aqueous conversion of [La(C2H3O2)(OH)(H2O)7]⁺ (capped square antiprismatic, singlet, ligand bound by 1 carboxyl O) to [La(C2H3O2)(OH)(H2O)4]⁺ (pentagonal bipyramidal, singlet, ligand bound by 2 carboxyl O), balanced by liquid water; ligand, in any protonation state: acetate | LC-ωPBE-D3(BJ)/SMD//B3LYP-D4 with no outer waters (remark: not checked against measurements) | standard-state Gibbs free energy change (25 °C): -25.0 kJ mol⁻¹
β-Si$_{3}$N$_{4}$(0001) with surface Si-H and NH densities of 6.0 and 6.0 nm⁻², etch step (*N)2(*NH)SiH + H2O(g) → (*N)2(*NH)Si(OH) + H2(g) (H2O replacing H), supercell cross-section 1.50 nm² | r2SCAN+rVV10 | Si-O distance at the transition state (a bond that the reaction forms): 1.82 Å | H-H distance at the transition state (a bond that the reaction forms): 1.14 Å | scissile O–H bond length in the transition structure: 1.12 Å | scissile Si–H bond length in the transition structure: 1.77 Å | TS imag. freq. (lower limit): 1093 cm⁻¹
hydroxylated monoclinic HfO$_{2}$($\bar{1}$11) slab carrying 2.3 bridging and 2.3 terminal OH groups per square nanometer, band of the twist of CH2 bonded to two C (mixed with the rock of CH3 bonded to C; one mode per cell) at the reacting site after the step O-H* + Ru(EtCp)(dmpd) → O-Ru(EtCp)* + Hdmpd (dmpd = 2,4-dimethylpentadienyl), supercell cross-section 1.3 nm² | rev-vdW-DF2 (remark: such values missed their lab check in r2SCAN+rVV10; the product may have lower forms) | harmonic vibrational wavenumber ν̃: 1253 cm⁻¹
amorphous SiO$_{2}$ with 1.4 free OH groups per square nanometre, ligand transfer O* + GeF4 → O-GeF3* + F*, which hands F to a top Si atom (originally bonded to 4 O), 1.45 nm^2 surface supercell | RPBE//r2SCAN+rVV10 (remark: not checked against measurements; a higher saddle may lie on the way; one patch of a glass that a learned potential made; the saddle covers only a later part of the step; the site is in a strained three-membered ring; the surface is metastable, as it has a lower form) | energy barrier from the adsorbed state: 0.58 eV | transition state energy with respect to the separated reactants: 1.06 eV | E$_{a}$,overall (largest rise from any state to a later one): 1.06 eV
gas-phase abstraction Rh(EtCp)(chd) + CH3 → Rh(cyclo[C(CHCH3)CHCHCHCH])(chd) + CH4, chd: 1,3-cyclohexadiene | transition-state theory with Eckart tunneling on ωB97M-V//ωB97X-D3(BJ) (remark: not checked against measurements) | log₁₀[k$_{∞}$(100 °C)/(cm³ molec⁻¹ s⁻¹)]: -17.9 | log₁₀[k$_{∞}$(200 °C)/(cm³ molec⁻¹ s⁻¹)]: -17.0 | log₁₀[k$_{∞}$(300 °C)/(cm³ molec⁻¹ s⁻¹)]: -16.3 | log₁₀[k$_{∞}$(400 °C)/(cm³ molec⁻¹ s⁻¹)]: -15.8
clean ruthenium (0001) surface, ordered monolayer of the phosphonic acid C12H11O3P (R-PO(OH)2 → RPO3H* + ½ H2, R = biphenyl-4-yl) | BEEF-vdW on rev-vdW-DF2 geometries (remark: not checked against measurements; a small difference, which magnifies errors) | ΔE per added molecule (3.97 → 4.54 molecules/nm², ΔE < 0 favorable): 0.1 eV
TiSi$_{2}$ [Fddd], Cl on Si's site near Si on Ti's site, axes labelled so that c > b > a | r²SCAN | distance from the Cl defect atom to the nearest Si site of the perfect lattice: 0.09 Å
antipolar Pbca phase of Hf$_{0.5}$Zr$_{0.5}$O$_{2}$ with Si and Ce substituted on 6.25% and 6.25% of the cation sites, respectively, zero external stress, random alloy modelled by one Hf$_{14}$Zr$_{14}$Si$_{2}$Ce$_{2}$O$_{64}$ SQS | HSE06 on r2SCAN+rVV10 geometries (remark: not checked against measurements) | ΔE$_{HOMO}$ relative to the polar Pca2_1 phase, aligned at the anions: 0.22 eV | conduction band minimum relative to that of the polar Pca21 phase (aligned at the anions): -0.08 eV
alpha-Al$_{2}$O$_{3}$, La$_{Al}$-O$_{i}$ complex, charge +2, spin 1, about C1 symmetry, nucleus: O with 3 Al at 1.88 to 2.01 Å and 1 O at 2.10 Å, with the most spin | r2SCAN on HSE06 geometries | ¹⁷O C$_{Q}$: -7.97 MHz | net spin within the atom's Voronoi cell: 0.502 electrons
gaseous WH2Cl3, name: trichlorodihydridotungsten | G0W0@ωB97X-D3(BJ)//ωB97X-D3(BJ) (remark: not checked against measurements; a structure keeps a stray imaginary mode) | IE of occupied level 7, numbered from the top with degenerate levels merged: 13.6 eV | IE of occupied level 8, numbered from the top with degenerate levels merged: 14.0 eV | IE of occupied level 9, numbered from the top with degenerate levels merged: 14.3 eV | IE of occupied level 10, numbered from the top with degenerate levels merged: 14.9 eV | IE of occupied level 11, numbered from the top with degenerate levels merged: 25.1 eV | IE of occupied level 12, numbered from the top with degenerate levels merged: 25.6 eV
Mo$_{2}$C [Pbcn], vacancy-assisted Li migration, substituting for Mo, with an Mo vacancy partner, cell setting a < c < b | r²SCAN | net Bader charge of the Li atom in the transition state: 0.86 e | m_Li at the TS: 0 Bohr magnetons | defect relaxation volume in the saddle-point configuration: -3.4 Å^3 | shortest Li-C interatomic distance at the saddle point: 2.09 Å
reaction Al(dmap)(CH3)2* → Al(dmap)(CH3)* + CH3* on Al-terminated θ-CuAl2(001) precovered with 3.3 dmap per nm², 1.83 nm² cell, dmap: 1-dimethylamino-2-propoxide | RPBE//rev-vdW-DF2 (remark: the surface itself rearranges; the layer rearranges into a higher form than its reference, and a lower one may exist) | reverse reaction barrier with respect to separately adsorbed products: 2.49 eV | energy of the activated complex relative to the reactant in the gas phase: 3.97 eV